First-principles data

crystal & symmetry & system & functional & remark & result \\
\hline
Zr2Se3Te & C2/m & - & rVV10 & - & mean density of states in a window of roughly ±0.4 eV centred on E$_F$ 0.231 states/eV per atom \\
UAl2 & Fd-3m & Sc substituting for U, 1 in 8 & DFT-PBEsol & - & mean density of states in a window of roughly ±0.4 eV centred on E$_F$ 1.712 states/eV per atom; spin polarization near the Fermi level 41.38 %; total magnetization of the cell 15.84 μB; highest spin moment of any atom 1.909 μB \\
AgSeO3 & - & 2D form & HISS & - & mean density of states in a window of roughly ±0.4 eV centred on E$_F$ 0.232 states/eV per atom \\
TaW$_2$MoSe$_8$ & Cm, no. 8 & - & r2SCAN+D3(BJ) & - & mean density of states in a window of roughly ±0.4 eV centred on E$_F$ 0.252 states/eV per atom \\
Zr5Sn3Si & P63/mcm & neutral Sn-on-Si antisite, 36-atom cell & DFT (LDA) & - & mean density of states in a window of roughly ±0.4 eV centred on E$_F$ 0.599 states/eV per atom \\
Sc$_4$HfNi$_5$ & P4/mmm, no. 123 & - & r2SCAN+SOC & - & mean density of states in a window of roughly ±0.4 eV centred on E$_F$ 0.695 states/eV per atom \\
CaLa$_2$Zn & P4/mmm, no. 123 & neutral zinc vacancy, supercell size: 32 atoms & DFT-r2SCAN & - & mean density of states in a window of roughly ±0.4 eV centred on E$_F$ 1.165 states/eV per atom \\
TaPd & P4/nmm, no. 129 & - & DFT-HSE06 & - & mean density of states in a window of roughly ±0.4 eV centred on E$_F$ 0.397 states/eV per atom \\
Ir4Cu3O12 & Im-3 & neutral Ir interstitial, 38-atom cell & r2SCAN+rVV10 & - & mean density of states in a window of roughly ±0.4 eV centred on E$_F$ 0.590 states/eV per atom \\
Zr$_3$Ta$_2$Ge$_3$ & P6$_3$/mcm, no. 193 & neutral zirconium vacancy, supercell size: 32 atoms & DFT-r2SCAN & - & mean density of states in a window of roughly ±0.4 eV centred on E$_F$ 0.450 states/eV per atom \\
HfNi6Si4 & P-6m2 & neutral H interstitial, 33-atom cell & DFT-HSE06 & - & mean density of states in a window of roughly ±0.4 eV centred on E$_F$ 0.323 states/eV per atom \\
La$_2$Ir$_4$ZnGe$_3$ & P$\bar{4}$m2, no. 115 & zinc-site gallium, 1-in-4 replacement & N12 & - & mean density of states in a window of roughly ±0.4 eV centred on E$_F$ 0.579 states/eV per atom \\
ZrPd$_5$As & P4/mmm, no. 123 & neutral arsenic vacancy, supercell size: 28 atoms & DFT-PBEsol & - & mean density of states in a window of roughly ±0.4 eV centred on E$_F$ 0.244 states/eV per atom \\
LaYP2 & R-3m & Se substituting for P, 25% Se & DFT-PBEsol & - & mean density of states in a window of roughly ±0.4 eV centred on E$_F$ 0.247 states/eV per atom \\
PdAu$_{12}$In$_6$ & R$\bar{3}$, no. 148 & - & DFT-r2SCAN & - & mean density of states in a window of roughly ±0.4 eV centred on E$_F$ 0.279 states/eV per atom \\
Yb$_4$Bi$_3$ & I$\bar{4}$3d, no. 220 & neutral xenon interstitial, supercell size: 28 atoms & DFT-PBEsol & doubtful & mean density of states in a window of roughly ±0.4 eV centred on E$_F$ 7.261 states/eV per atom \\
Nb$_4$Te$_7$S & P3m1, no. 156 & - & LAK & doubtful: the cells may differ in a second way, such as a distortion that only some of them made, so their differences needn't come from the stated change & mean density of states in a window of roughly ±0.4 eV centred on E$_F$ 0.679 states/eV per atom \\
La$_2$Au$_3$Ga$_5$ & P$\bar{4}$m2, no. 115 & neutral lanthanum-on-gallium antisite (site 1 of 4), supercell size: 30 atoms & DFT-r2SCAN & - & mean density of states in a window of roughly ±0.4 eV centred on E$_F$ 0.427 states/eV per atom \\
Sc5Pd4Si6 & Immm & - & MN15-L & - & mean density of states in a window of roughly ±0.4 eV centred on E$_F$ 0.294 states/eV per atom \\
CrPt$_9$Cu$_2$ & P4/mmm, no. 123 & neutral platinum vacancy (site 3 of 4), supercell size: 48 atoms & DFT-r2SCAN & - & mean density of states in a window of roughly ±0.4 eV centred on E$_F$ 0.932 states/eV per atom; spin polarization near the Fermi level 17.41 %; total magnetization of the cell 13.76 μB; highest spin moment of any atom 3.158 μB \\
Hf$_3$Ta$_2$NbC$_6$ & P3m1, no. 156 & tantalum-site vanadium (site 1 of 2), 1-in-6 replacement & DFT-PBEsol & - & mean density of states in a window of roughly ±0.4 eV centred on E$_F$ 0.273 states/eV per atom \\
B2 PdCu & Pm$\bar{3}$m, no. 221 & palladium-site antimony, 1-in-16 replacement & DFT-HSE06 & doubtful & mean density of states in a window of roughly ±0.4 eV centred on E$_F$ 0.196 states/eV per atom \\
NiCuS4 & C2/c & - & DFT-HSE06 & - & mean density of states in a window of roughly ±0.4 eV centred on E$_F$ 0.341 states/eV per atom \\
MAX-phase Ta$_2$GaC & - & carbon-site sulfur, 1-in-8 replacement & DFT-PBEsol & - & mean density of states in a window of roughly ±0.4 eV centred on E$_F$ 0.402 states/eV per atom \\
PtAg$_3$ & Pm$\bar{3}$m, no. 221 & silver-site magnesium, 1-in-24 replacement & DFT-r2SCAN & - & mean density of states in a window of roughly ±0.4 eV centred on E$_F$ 0.257 states/eV per atom \\
WC-type RuB & - & - & rMGGAC & - & mean density of states in a window of roughly ±0.4 eV centred on E$_F$ 0.287 states/eV per atom \\
MnAl & P4/mmm, no. 123 & aluminum-site mercury, 1-in-16 replacement & BEEF-vdW & - & mean density of states in a window of roughly ±0.4 eV centred on E$_F$ 0.586 states/eV per atom; spin polarization near the Fermi level -40.58 %; total magnetization of the cell 37.28 μB; highest spin moment of any atom 2.393 μB \\
ScFeCo$_2$C & P4/mmm, no. 123 & neutral carbon vacancy, supercell size: 30 atoms & DFT-r2SCAN & doubtful & mean density of states in a window of roughly ±0.4 eV centred on E$_F$ 0.565 states/eV per atom; spin polarization near the Fermi level -20.78 %; total magnetization of the cell 17.33 μB; highest spin moment of any atom 2.737 μB \\
A15 Nb$_3$Ge & Pm$\bar{3}$n, no. 223 & germanium-site lithium, 25% Li doping & DFT-r2SCAN & doubtful: the average over energy may be far from the value at the Fermi level itself, and can even change the other way & mean density of states in a window of roughly ±0.4 eV centred on E$_F$ 1.096 states/eV per atom \\
Ta$_{16}$V$_2$N$_9$ & C2/m, no. 12 & closely spaced dopants & optB88-vdW & - & mean density of states in a window of roughly ±0.4 eV centred on E$_F$ 0.431 states/eV per atom \\
AgZnGa & I4mm & In substituting for Zn, 1 in 9 & DFT-PBEsol & - & mean density of states in a window of roughly ±0.4 eV centred on E$_F$ 0.239 states/eV per atom \\
YNi5B2 & Immm & Zr substituting for Y, 1 in 4 & DFT (LDA) & - & mean density of states in a window of roughly ±0.4 eV centred on E$_F$ 0.537 states/eV per atom \\